Calculated properties

Pb$_2$AlNbO$_6$ (space group #123) was studied in HSE06 (remark: doubtful), where its electron band mass equals 0.43 m_0.
Within r²SCAN, GeSi$_5$ (space group #119) (uniaxial strain ∥ [110]: -1%) is found to have a mean atomic volume of 20.4 Å^3/atom.